Simulation summary

Calculations on orthorhombic Cu2 Sn1 Te3(0 1 0) (Imm2, no. 44) (film thickness 19.3 Å) with PBEsol yield a surface energy σ of 0.35 J/m2.

Calculations on the (10-11) surface of Sr6Pt2Au (P-31m) (9.5 Å film) with HSE06 (remark: doubtful: it includes the strain energy of another functional's geometry) yield a surface energy σ of 0.49 J/m2.

Calculations on orthorhombic Pd2 Ta1(1 0 0) (Immm, no. 71) (film thickness 7.1 Å) with HISS+SOC (remark: doubtful: it includes the strain energy of another functional's geometry) yield a surface energy σ of 2.39 J/m2.

With HSEsol+SOC, we obtain for the (010) surface of In3Al2As4Sb (Imm2) (6.4 Å film) (remark: doubtful: it includes the strain energy of another functional's geometry) a surface energy σ of 0.71 J/m2.

With r²SCAN, we obtain for orthorhombic P1 Rh1 Ta1(0 1 0) (Pnma, no. 62) (film thickness 3.7 Å) a surface energy σ of 2.13 J/m2.

Calculations on tetragonal As2 Fe1 Rh1 Sr1(1 0 0) (I-4m2, no. 119) (film thickness 7.9 Å) with r²SCAN yield a surface energy σ of 0.75 J/m2.

Calculations on L12 VRh3(1 1 1) (film thickness 8.7 Å) with PBEsol yield a surface energy σ of 2.60 J/m2.

With EAM (force field), we obtain for rhombohedral Al1 Co1 Cu6(11-20) (R-3m, no. 166) (film thickness 6.0 Å) a surface energy σ of 1.52 J/m2.

Calculations on tetragonal Te4 Ti1(1 1 0) (P4/mcc, no. 124) (film thickness 13.7 Å) with r2SCAN+SOC (remark: doubtful: it includes the strain energy of another functional's geometry) yield a surface energy σ of 0.14 J/m2.

Calculations on the (010) surface of Bi3PS3 (P21/m) (4.1 Å film) with PET-OMat-S (machine-learned potential) yield a surface energy σ of 0.20 J/m2.

Calculations on the (101) surface of V2Pt3Zn (P4/mmm) (10.6 Å film) with SOGGA (remark: doubtful: it includes the strain energy of another functional's geometry) yield a surface energy σ of 2.79 J/m2.

With LDA, we obtain for tetragonal Cu2 Mn1 Ni1(1 0 0) (I4/mmm, no. 139) (film thickness 7.0 Å) (remark: doubtful: it includes the strain energy of another functional's geometry) a surface energy σ of 2.39 J/m2.

Calculations on tetragonal Ag3 Cu2(1 1 0) (I4/mmm, no. 139) (film thickness 5.9 Å) with r2SCAN+D4 yield a surface energy σ of 1.42 J/m2.

With r²SCAN, we obtain for tetragonal Al5 Ni2 Ta1 Ti2(1 0 1) (P4/mbm, no. 127) (film thickness 3.6 Å) a surface energy σ of 1.96 J/m2.

Calculations on orthorhombic Pu1 Sb2(1 1 0) (Cmce, no. 64) (film thickness 8.6 Å) with PET-OMat-S (machine-learned potential) yield a surface energy σ of 0.50 J/m2.

With PET-MAD-S 1.6 (machine-learned potential), we obtain for rhombohedral Cu1 Ga1 Sr2(11-20) (R3m, no. 160) (film thickness 8.7 Å) a surface energy σ of 0.68 J/m2.